{"compound": "calcium dioxide (CaO2)", "space_group": "C2/c", "method": "r²SCAN", "energy per atom referenced to the Immm structure [meV per atom]": -20.63}